Simulation summary

Within LAK on r²SCAN geometries, an O atom (bonded to 1 In and 2 Ga; 3.85 Å from the defect) at an O vacancy holding one H (charge -1; as H on metal; the missing O was bonded to 4 Ga; nearest metals Ga at 1.4 Å, Ga at 1.8 Å, Ga at 2.3 Å, Ga at 2.5 Å and Ga at 3.3 Å) in In-Ga-O in the amorphous phase (In:Ga at. ratio 1:5) (remark: such values missed their lab check; a learned potential made the glass; it may ionize in a larger cell; metals trap two of the electrons, and in HSE06 such forms are almost never as stable as charge +1) is found to have a ¹⁷O NMR quadrupolar coupling parameter C_Q of 4.43 MHz.
Within HSE06-D3(BJ)//r²SCAN+rVV10, the reaction Mn(THF)* + 2 Cl* → Mn vacancy + MnCl2(THF)(g) at a top Mn atom (originally bonded to 5 Cl) on (10-14) MnCl2 (surface area of 1.58 nm² per cell) (remark: not checked against measurements) is found to have an E_des of the etch product of 3.01 eV.